DFT results

formula & symmetry & case & method & remark & result \\
\hline
EuGe2-type BaSi$_{2}$ & - & neutral Au interstitial, 27-atom cell & r2SCAN+SOC & - & DOS within ~0.4 eV of E$_{F}$ 0.267 states/eV per atom \\
K6ZnCdH10 & I-42m & - & r2SCAN+D3(BJ) & - & volume per atom 17.4 Å³ per atom \\
MgLaPt4Al2 & R-3m & (11-20) surface, 4.3 Å film & DFT-PBEsol & doubtful & DOS within ~0.2 eV of E$_{F}$ 0.497 states/eV per atom \\
(001)-oriented triclinic IrTe$_{2}$ surface & - & 8.5 Å film & DFT-HSE06 & - & DOS within ~0.2 eV of E$_{F}$ 0.556 states/eV per atom \\